Computed values

HSE06 on r2SCAN geometries predicts that a Zn atom (bonded to 6 O; 3.73 Å from the defect) at interstitial H (charge -1; as a hydroxyl; nearest metals Zn at 2.3 Å, Ga at 2.3 Å, In at 2.6 Å, Ga at 2.7 Å and Ga at 3.2 Å) in InGaZnO4 in the amorphous state (remark: such values missed their lab check; a learned potential made the glass; it may ionize in a larger cell; metals trap two of the electrons, and in HSE06 such forms are almost never as stable as charge +1; includes a lasting rearrangement of the glass) has a QCC C_Q for Zn-67 of -21.0 MHz.